Q: What does PBEsol ΔSCF on r²SCAN+rVV10 geometries give for a surface Ru atom (bonded to 9 Ru, and to O of the adsorbate; 0.1 Å above the adsorbate-free surface's top heavy atom; one of 3 alike) beside adsorbed atomic O on adsorbate-free Ru (0001) facet (θ = 0.99 nm⁻²)?
A: The EB(Ru 3d5/2) (EF = 0, calibrated to one experimental line) is 279.98 eV and the binding energy offset of the ruthenium 3d5/2 photoemission peak from the substrate's own peak is -0.01 eV.

Q: What does r²SCAN ΔSCF on r²SCAN+rVV10 geometries give for a surface Ru atom (bonded to 6 Al and 4 Ru, and to Si and Cl of the adsorbate; 0.2 Å above the adsorbate-free surface's top heavy atom) beside reacted SiHCl3 (split into Cl2Si (on Ru), H (on Ru) and Cl (on Al and Ru)) on clean (110)-oriented RuAl surface (θ = 1.00 nm⁻²) (remark: its lab check passed, but had no case like this; its calibration, in a metal, may not carry over; other products may be lower)?
A: The EB(Ru 3d5/2) (EF = 0, calibrated to one experimental line) is 278.98 eV.